| Formula | Case | Theory | Remark | Result |
|---|---|---|---|---|
| transition state of the gas-phase protolysis Ru(EtCp)(dmpd) + HCOOH → Ru(EtCp)(HCOO) + Hdmpd | singlet path; Hdmpd: 2,4-dimethyl-1,3-pentadiene, dmpd: 2,4-dimethylpentadienyl | ωB97X-D3(BJ) | - | bond-breaking Ru···C distance 2.09 Å; Mayer bond order of the breaking Ru–C bond 1.84; bond-breaking H···O distance 1.33 Å; Mayer bond order of the breaking H–O bond 0.35; r(Ru–O) for the bond being formed 2.15 Å; Ru–O Mayer bond order (forming bond) 0.45 |
| gas-phase protolysis Ru(C2H5)Cp(CO)2 + N2H4 → Ru(NH2NH)(C2H5)(CO)2 + CpH | - | ωB97X-D3(BJ) | - | first reactant's reacting Ru–C bond length 2.25 Å; Mayer bond order (MBO) of the reactive Ru–C bond in the first reactant 1.82; Hirshfeld charge of Ru in the first reactant 0.33 e; second reactant's reacting H–N bond length 1.02 Å; Mayer bond index for the H-N bond that reacts in the second reactant 0.99 |
| gas-phase silylation Ru(EtCp)2 + SiH4 → Ru(EtCp)(SiH3) + EtCpH | EtCpH: 1-ethylcyclopentadiene | ωB97X-D3(BJ) | - | first reactant's reacting Ru–C bond length 2.16 Å; Mayer bond order (MBO) of the reactive Ru–C bond in the first reactant 2.42; Hirshfeld charge of Ru in the first reactant 0.30 e; second reactant's reacting H–Si bond length 1.48 Å; Mayer bond index for the H-Si bond that reacts in the second reactant 0.96 |
| transition state of the gas-phase reaction Ru(C2H5)Cp(CO)2 + cyclo[OSiH2OSiH2OSiH2] → Ru(OSiH2OSiH2OSiH2CH2CH3)Cp(CO)2 | singlet path; second reactant: a molecular model of a siloxane ring of three Si; surface modeled: silica | ωB97X-D3(BJ) | - | bond-breaking Ru···C distance 3.15 Å; Mayer bond order of the breaking Ru–C bond 0.08; bond-breaking Si···O distance 1.76 Å; Mayer bond order of the breaking Si–O bond 0.74; r(Ru–O) for the bond being formed 2.66 Å; Ru–O Mayer bond order (forming bond) 0.11 |
| gas-phase reaction Ru(C2H5)Cp(CO)2 + HOSiH2OSiH2OH → Ru(OSiH2OSiH2OH)Cp(CO)2 + C2H6 | second reactant: a molecular model of a pair of neighbouring silanols; surface modeled: silica | ωB97X-D3(BJ) | - | first reactant's reacting Ru–C bond length 2.13 Å; Mayer bond order (MBO) of the reactive Ru–C bond in the first reactant 0.91; Hirshfeld charge of Ru in the first reactant 0.33 e; second reactant's reacting H–O bond length 0.97 Å; Mayer bond index for the H-O bond that reacts in the second reactant 0.93 |
| gaseous RuMeF2 | name: difluoro(methyl)ruthenium | ωB97X-D3(BJ) | - | distance between the ruthenium and carbon atoms 2.022 Å; central atom–ligand distance d(Ru–F) 1.863 Å; minimum bond angle θ(C–Ru–F) 95 degrees; widest C–Ru–F angle 97 degrees; θ(F–Ru–F) 168 degrees |
| gas-phase reaction Ru(C2H5)Cp(CO)2 + cyclo[OSiH2OSiH2OSiH2OSiH2] → Ru(OSiH2OSiH2OSiH2OSiH2CH2CH3)Cp(CO)2 | second reactant: a molecular model of a siloxane ring of four Si; surface modeled: silica | ωB97X-D3(BJ) | - | Ru···C separation in the product after cleavage of this bond 5.84 Å; BO_Mayer(Ru–C) of the broken bond in the product 0.00; Ru–O internuclear separation for the product's new bond 2.07 Å; product Mayer bond order for the newly created Ru–O bond 0.54; Si–C internuclear separation for the product's new bond 1.87 Å; product Mayer bond order for the newly created Si–C bond 1.07 |
| product complex of the gas-phase reaction RuCp2 + Si(OH)(NH2)3 → Ru(OSi(NH2)3)Cp + CpH | singlet; second reactant: a molecular model of a silanol on nitride; surface modeled: silicon nitride | ωB97X-D3(BJ) | - | interatomic distance R(Ru-C) for the bond cleaved during the reaction 2.16 Å; Mayer bond order (MBO) of the Ru–C bond cleaved during the reaction 1.31; interatomic distance R(H-O) for the bond cleaved during the reaction 2.25 Å; Mayer bond order (MBO) of the H–O bond cleaved during the reaction 0.00; r(Ru–O) for the bond made in the reaction 2.11 Å; Mayer bond order (MBO) of the Ru–O bond created during the reaction 0.50 |
| the gas-phase ligand exchange RuCp2 + Al(CH3)3 → Ru(CH3)Cp + Al(CH3)2Cp | - | ωB97X-D3(BJ) | - | new Ru–C bond length in the first product 2.05 Å; Mayer bond order (MBO) of the newly formed Ru–C bond in the first product 0.94; Hirshfeld atomic charge of ruthenium in product 1 0.37 e; d(Al–C) of the new bond in the second product 2.26 Å; Mayer bond order of the second product's new aluminum–carbon bond 1.88; Hirshfeld atomic charge of Al in the second reaction product 0.50 e |
| an intermediate of the gas-phase silylation Ru(MeCp)2 + SiH4 → Ru(MeCp)(SiH3) + MeCpH | singlet, whose only reacting bonds are the old Ru-C and the new Ru-Si; MeCpH: 1-methylcyclopentadiene | ωB97X-D3(BJ) | - | interatomic distance R(Ru-C) for the bond cleaved during the reaction 2.16 Å; Mayer bond order (MBO) of the Ru–C bond cleaved during the reaction 2.06; interatomic distance R(H-Si) for the bond cleaved during the reaction 2.17 Å; Mayer bond order (MBO) of the H–Si bond cleaved during the reaction 0.16; r(Ru–Si) for the bond made in the reaction 2.33 Å; Mayer bond order (MBO) of the Ru–Si bond created during the reaction 0.89 |
| gaseous RuMeF3 | name: trifluoro(methyl)ruthenium | ωB97X-D3(BJ) | a ground state's spin is unsure | distance between the ruthenium and carbon atoms 2.002 Å; shortest central atom–ligand distance d(Ru–F) 1.841 Å; longest Ru–F distance from the central atom to a ligand 1.846 Å; minimum bond angle θ(C–Ru–F) 94 degrees; widest C–Ru–F angle 97 degrees; smallest fluorine–ruthenium–fluorine angle 98 degrees |
| gas-phase ligand exchange Ru(C2H5)Cp(CO)2 + BH3 → RuHCp(CO)2 + BH2CH2CH3 | - | ωB97X-D3(BJ) | - | first reactant's reacting Ru–C bond length 2.13 Å; Mayer bond order (MBO) of the reactive Ru–C bond in the first reactant 0.91; Hirshfeld charge of Ru in the first reactant 0.33 e; second reactant's reacting B–H bond length 1.20 Å; Mayer bond index for the B-H bond that reacts in the second reactant 0.98; Hirshfeld charge on B in the second reactant 0.18 e |